DFT results

the KHBr2(100) surface (space group I4/mcm) (slab thickness = 14.5 Å) was studied in SCAN, where its electron affinity equals 1.90 eV.
A (10-10) thin film of Fe3Sn (~9 Å thick, outermost Sn replaced by Ge) was studied in GGA-PBEsol, where its density of states within about 0.2 eV of the Fermi level equals 0.847 states/eV per atom, its spin polarisation near the Fermi level equals -23.16 % and its largest spin moment on one atom equals 2.611 μB.
the Zr4NiCu(101) surface (space group P4/mcc) (slab thickness = 4.0 Å) was studied in GGA-PBEsol, where its calculated band gap equals 0.00 eV.
A neutral As vacancy (site 3 of 3) in La2Ni3AuAs4 (space group P-4m2) (40-atom cell, from the pure elements) was studied in OFR2 (remark: doubtful: it includes the strain energy of another functional's geometry), where its formation energy equals 1.18 eV.